Crystal & Symmetry & Case & Method & Remark & ΔE_sub [eV] \\
\hline
Sn2PtSe6 & P-3m1 & aluminum-on-tin substitution (Al_Sn), on 1 of 8 sublattice sites & PET-OMat-S+D3(BJ) (machine-learned potential) & - & -0.8 \\
ordered In0.5Al0.5P & P3m1 & lead-on-aluminum substitution (Pb_Al), on 1 of 9 sublattice sites & PBE+D3 & doubtful: it includes the strain energy of another functional's geometry & 2.0 \\
MgZn5O6 & P31m & chlorine-on-oxygen substitution (Cl_O) (site 2 of 3), on 1 of 18 sublattice sites & PBEsol & - & 2.2 \\
ordered GaAs0.75P0.25 & P-43m & tellurium-on-phosphorus substitution (Te_P), on 1 of 4 sublattice sites & MS2 & doubtful: it includes the strain energy of another functional's geometry & 1.3 \\